With transition-state theory on ωB97M(2)//PBE0-D3(BJ), we obtain for the gas-phase reaction ScCp3 + HF → ScCp2F + CpH (remark: not checked against measurements; the reactants first form a complex; the barrier from the reactants' complex may be much higher) a log10 of the rate per molecule in s⁻¹ under 100 Pa of the co-reactant (400 °C) of 6.6.
Calculations on In-substituted wurtzite Al0.67Sc0.33N (12.5% cation-site substitution) (zero external stress, random alloy modelled by one Al26Sc16In6N48 SQS, no domain walls) with hybrid DFT (HSE06) (remark: the same calculation in r2SCAN+rVV10 missed its lab check) yield a piezoelectric constant d33 of 19.9 pm/V, a piezoelectric constant d31 of -7.4 pm/V, a piezoelectric constant d15 of -2.7 pm/V and a piezoelectric constant d33,f of a clamped film (along c) of 10.99 pm/V.
With PBE0-D3(BJ), we obtain for the gas-phase reaction Ge(NEtMe)4 + HF → GeF(NEtMe)3 + HNEtMe (remark: not checked against measurements; the reactants first form a complex; the barrier from the reactants' complex may be much higher) an activation enthalpy at 298 K (one step, from separated reactants) of 1.3 kJ/mol and an activation entropy at 298 K and 1 bar (one step, from separated reactants) of -143 J/(mol K).
Calculations on Sn-alloyed SrTiO3 perovskite with 7 Sn on the Ti sublattice per 8 formula units (single SQS cell, stress σ = 0, SG P-1, pseudocubic setting with a ≤ b ≤ c) with DFT (PBEsol) (remark: the same calculation in r2SCAN+rVV10 missed its lab check; omits the quantum motion that keeps real SrTiO3 non-polar) yield a soft-mode frequency along a of 143 cm-1, a soft-mode frequency along b of 147 cm-1, a soft-mode frequency along c of 238 cm-1, a soft-mode share of the ionic permittivity along a of 0.15, a soft-mode share of the ionic permittivity along b of 0.09 and a soft-mode share of the ionic permittivity along c of 0.12.
With hybrid DFT (HSE06), we obtain for Fe_Hf in monoclinic HfZrO4 in Pc (polar orthorhombic phase, Hf and Zr in alternate (001) planes, charge +2, spin 2, about C1 symmetry) (remark: a lower, rearranged state exists; the ground state is unsure) a net spin on all the Fe atoms of 2.78 electrons, a net spin on all the Hf atoms of 0.00 electrons, a net spin on all the O atoms of 1.21 electrons and a net spin on all the Zr atoms of 0.01 electrons.
Calculations on the gas-phase fragmentation reaction [Ir(CO)(NH3)]⁺ → [NH3]⁺ + Ir(CO) with ωB97M-V//ωB97X-D3(BJ) (remark: not checked against measurements) yield a dissociation energy at 0 K of 4.52 eV.
Calculations on an O atom (bonded to 1 Al at 1.90 Å, 1 Ti at 1.92 Å and 1 Hf at 2.09 Å; bonded to the added Al; 1.5 Å into the amorphous HfO2 from the electrode's outer plane) at Al on N's site (0.7 Å outside the electrode's outer plane) in a stack of TiN(001)/a-HfO2/TiN(001) stack with 5.2 extra O atoms per nm² with PBEsol ΔSCF on r²SCAN geometries (remark: atoms' shifts narrowly missed their lab check; one small model of the interface; the stack has a lower, rebuilt form; includes a wider rearrangement of the stack; atoms move off their sites) yield a core-level O 1s binding-energy shift (relative to the same atom without the defect) of 0.48 eV, an initial-state part of the O 1s shift (relative to the same atom without the defect) of 0.24 eV and a final-state (screening) part of the O 1s shift (relative to the same atom without the defect) of 0.24 eV.
Calculations on Ga_i migration in zircon-type HfSiO4 (path: the lowest for long-range travel along one line, charge +1) with DFT (r2SCAN) (remark: not checked against measurements) yield a migration barrier at a hydrostatic volume change of -1.5% of 0.164 eV, a migration barrier at a hydrostatic volume change of +1.5% of 0.099 eV, a migration barrier at -2% biaxial strain in the (001) plane of 0.236 eV and a migration barrier at +2% biaxial strain in the (001) plane of 0.043 eV.
Calculations on In_Al in zinc blende AlSb (charge state 0, defect concentration 1×10²⁰ cm⁻³, T = 300 K, within the RTA) with r²SCAN + T-matrix and Boltzmann transport (remark: this method missed its lab check) yield a phonon frequency (below which 50% of the heat is carried) of 1.9 THz and a phonon mean free path (below which 50% of the heat is carried) of 210 nm.
With r²SCAN+rVV10, we obtain for Hf-alloyed anatase TiO2 with 1 Hf on the Ti sublattice per 8 formula units (biaxially strained (001) film, ε = 0%, space group P-42m) (remark: not checked against measurements) an effective coordination number of Hf of 5.9, a largest displacement of Hf from its ideal site of 0.00 Å and a largest displacement of O from its ideal site of 0.11 Å.
Calculations on Cl impurity at the bcc-Mo Σ19(116)[1-10] STGB (area per solute atom of 0.61 nm²) with RPBE (remark: the same calculation in r2SCAN missed its lab check) yield a segregation energy from a substitutional site in bulk Mo (negative if bound) (most stable site) of -2.79 eV.
With DFT (r2SCAN), we obtain for zinc blende Al0.75Sc0.25N with Ge on 12.5% of the cation sites and compensating vacancies on 4.17% of the cation sites (stress-free, one quasi-random Al28Sc12Ge6N48 cell) (remark: not checked against measurements) a lattice constant a of 4.515 Å.
With r²SCAN-D4//ωB97X-D3(BJ), we obtain for the gas-phase ion-pair formation e⁻ + SnH2(CF3) → SnH2⁺ (as loosely held pieces) + CF3⁻ + e⁻ (remark: not checked against measurements) a thermochemical threshold energy at 0 K of 7.96 eV.
With HSE06 on r²SCAN geometries, we obtain for an O atom (neighbours Ga at 1.84 Å (which has 4 O), In at 2.11 Å (4 O), In at 2.18 Å (5 O); 3.23 Å from the defect) at an O vacancy (charge +1; the missing O was bonded to 4 In; nearest metals In at 1.9 Å, In at 2.3 Å, In at 2.5 Å, In at 2.7 Å and In at 3.6 Å) in amorphous mixed oxide of indium, gallium and zinc in the atomic proportions 2:1:1 (remark: a learned potential made the glass; this form is never the stable one in HSE06) a net s spin on the atom (in its PAW sphere) of 0.006 electrons and a net p spin on the atom (in its PAW sphere) of 0.044 electrons.
With ωB97M-V//ωB97X-D3(BJ), we obtain for the gas-phase dissociation Mo(CO)(PF3) → Mo(PF3) + CO (remark: not checked against measurements; a ground state's spin is unsure) a bond dissociation energy at 0 K of 1.68 eV.
Calculations on a vacancy of O in beta-Ga2O3 in C2/m (charge +1, spin 1/2, on the O site with 3 Ga at a mean 1.91 Å, about Cs symmetry, nucleus: O with 4 Ga at 1.87 to 2.07 Å, 1.87 Å from the atom with the most spin) with DD-PBE0 on HSE06 geometries (remark: this charge is never the stable one) yield an isotropic ¹⁷O hyperfine coupling a of -31.2 MHz, an axial ¹⁷O hyperfine coupling b (A∥ = a + 2b) of -6.12 MHz, a quadrupole coupling eQVzz/h of ¹⁷O of -2.61 MHz and a net spin on the atom (in its Voronoi cell) of 0.037 electrons.
Calculations on gaseous BH(NH3) (name: amminehydridoboron) with r²SCAN-D4//ωB97X-D3(BJ) (remark: not checked against measurements; a ground state's spin is unsure; the ion is at best metastable; a dipole-bound anion wouldn't show in this basis) yield an adiabatic electron affinity (the anion is in loosely held pieces) of -0.28 eV.
Calculations on an O atom (bonded to 2 In and 1 Ga; 3.68 Å from the defect) at interstitial H (charge -1; as a hydroxyl; nearest metals In at 2.5 Å, In at 2.7 Å, Ga at 2.8 Å, In at 2.8 Å and In at 2.9 Å) in amorphous mixed oxide of indium, gallium and zinc in the atomic proportions 2:2:1 with DFT (r2SCAN) (remark: such values missed their lab check; a learned potential made the glass; metals trap two of the electrons, and in HSE06 such forms are almost never as stable as charge +1) yield a quadrupole coupling C_Q of ¹⁷O of 5.13 MHz and a field-gradient asymmetry η of 0.74.
With DFT (r2SCAN), we obtain for t-ZrO2:Be (P42/nmc) with 6.25% Be on the cation sublattice and 3.12% charge-compensating V_O on the O sublattice (fully relaxed, single Zr30Be2O62 SQS) (remark: the same calculation in r2SCAN+rVV10 missed its lab check) a mean static permittivity (at fixed strain) of 41.7, a lowest principal static permittivity (at fixed strain) of 19.8, a middle principal static permittivity (at fixed strain) of 44.9 and a highest principal static permittivity (at fixed strain) of 60.3.
Calculations on the gas-phase ligand-exchange reaction BCl3 + AlH(CH3)2 → BHCl2 + Al(CH3)2Cl with ωB97X-D3(BJ) yield a B-Cl distance (reacting bond in the first reactant) of 1.74 Å, a B-Cl Mayer bond order (reacting bond in the first reactant) of 1.33, a Hirshfeld charge on the B in the first reactant of 0.16 e, a Al-H distance (reacting bond in the second reactant) of 1.59 Å, a Al-H Mayer bond order (reacting bond in the second reactant) of 0.94 and a Hirshfeld charge on the Al in the second reactant of 0.55 e.
Calculations on the type-B ledge (close-packed, with a triangular microfacet as its riser) on the (111)-oriented surface of cubic Pb in Fm-3m (unreconstructed, monatomic step, from vicinal (332), terrace width 16.1 Å) with LDA on rescaled PBEsol geometries (remark: rough, as it depends on the slab's thickness; such dipoles came out smaller than the few measured ones) yield a step dipole moment per period (positive if it lowers the work function) of 0.001 D.
Calculations on the reaction SiH4(g) + Cl* → H* + SiH3Cl(g) (exchange with a surface group; the two bonds swap partners) at a surface Si atom on Cl-covered Si0.5Ge0.5(001)-2×1, strained to the lattice of Si (−2.0%) (2.36 nm² cell) with RPBE//r²SCAN+rVV10 (remark: not checked against measurements; one random arrangement of the alloy) yield an activation barrier (from the adsorbed state) of 1.99 eV, a transition-state energy (relative to the separated reactants) of 2.06 eV, a reverse barrier (from the adsorbed products) of 1.39 eV and an overall barrier (largest rise from any state to a later one, desorption included) of 2.06 eV.
Calculations on the surface reaction CH3CHCH* + O* ⟶ CH3CHC* + OH* on the Co(0001) slab with harmonic transition-state theory on r²SCAN+rVV10//rev-vdW-DF2 (remark: the same calculation in rev-vdW-DF2 missed its lab check on barriers) yield a log10 of the forward rate constant in s⁻¹ (200 °C, per site at unit coverages) of 3.8, a log10 of the forward rate constant in s⁻¹ (300 °C, per site at unit coverages) of 5.5, a log10 of the forward rate constant in s⁻¹ (400 °C, per site at unit coverages) of 6.7 and a log10 of the backward rate constant in s⁻¹ (300 °C, per site at unit coverages) of 4.7.
Calculations on an In atom (neighbours O at 2.00, 2.07, 2.12, 2.15, 2.34 and 2.45 Å; nearest metal In at 2.96 Å; 5.21 Å from the defect) at an O vacancy (charge +1; the missing O was bonded to 2 In and 1 Ga; nearest metals Ga at 1.8 Å, In at 2.2 Å, In at 2.6 Å, In at 3.2 Å and In at 3.4 Å) in amorphous In-Ga oxide (In:Ga = 2:1) with LAK on r²SCAN geometries (remark: not checked against measurements; a learned potential made the glass; it may ionize in a larger cell; the isotropic part lacks core polarization; this form is never the stable one in HSE06) yield an isotropic ¹¹⁵In hyperfine coupling of 99.0 MHz, a principal ¹¹⁵In hyperfine value (smallest in size) of 96.0 MHz, a principal ¹¹⁵In hyperfine value (middle in size) of 96.0 MHz and a principal ¹¹⁵In hyperfine value (largest in size) of 105 MHz.
Calculations on gaseous TiF4(AsH3)⁻ (doublet, anion of: (arsine)tetrafluorotitanium) with ωB97X-D3(BJ) yield a shortest Ti-F distance (center to ligand) of 1.863 Å, a longest Ti-F distance (center to ligand) of 1.873 Å, a Ti-As distance of 3.853 Å, a smallest As-Ti-F angle of 50 degrees, a largest As-Ti-F angle of 174 degrees and a smallest F-Ti-F angle of 102 degrees.
Calculations on polar orthorhombic (Pca21) HfO2 with Ba on 3.12% of the cation sites and compensating vacancies on 1.56% of the O sites ((001) film at +1% biaxial strain, one quasi-random Hf31BaO63 cell, uniform polarization reversal through the tetragonal structure) with r²SCAN+rVV10 (remark: not checked against measurements; the tetragonal structure is no minimum here, so the path may pass by others) yield a switching barrier of 80.4 meV per formula unit, an energy of the reversed state relative to the start, with the dopants left in place of 48.3 meV per formula unit and a spontaneous polarization (half the charge switched along c) of 45.3 μC/cm².
Calculations on gaseous GaEt (name: ethylgallium) with PBE0-D3(BJ)//ωB97X-D3(BJ) (remark: not checked against measurements) yield an adiabatic ionization energy of 7.26 eV.
With RPBE//r²SCAN+rVV10, we obtain for the reaction OH(surface) + 1/2 Cl2(g) → Cl(surface) + 1/2 O2(g) + 1/2 H2(g) on OH-covered anatase TiO2(001) with 4.7 nm⁻² on-top OH, after one-for-one Cl-for-OH exchange of 4.7 OH nm⁻² (cell area 1.28 nm²) (remark: not checked against measurements) a mean reaction energy (from zero up to this coverage) of 1.53 eV.
Calculations on Al(C2H5)3* + RuCl2(CO)3* → Al(C2H5)3Cl* + RuCl(CO)3* on RuAl(100) (Al termination) with optB88-vdW//rev-vdW-DF2 (remark: the same calculation in rev-vdW-DF2 missed its lab check; only an estimate, as no saddle converged) yield an activation barrier from the separately adsorbed reactants of 0.21 eV.
With ωB97M-V//ωB97X-D3(BJ), we obtain for the gas-phase dissociation MoCp2Me⁺ → MoCpMe⁺ + Cp (remark: not checked against measurements; a ground state's spin is unsure) a dissociation energy at 0 K of 4.50 eV.
Calculations on the loss of one Cl atom from adsorbed Zn(C2H5)Cl to the W(110) surface, leaving Zn(C2H5)* and Cl* with r²SCAN+rVV10//rev-vdW-DF2 (remark: the same calculation in rev-vdW-DF2 missed its lab check; no saddle, as the path falls straight to the products; a reactant or product has no intact minimum) yield an energy of the proposed path's top relative to the gas-phase reactant of -1.97 eV.
Calculations on an O atom (bonded to 3 In and 1 Zn at 1.99 to 2.24 Å) in amorphous mixed oxide of indium, gallium and zinc in the atomic proportions 3:1:2 (non-defective cell, melt-quench realization 4) with HSE06 on r²SCAN geometries (remark: such values missed their lab check; a learned potential made the glass) yield a quadrupole coupling C_Q of ¹⁷O of 2.82 MHz.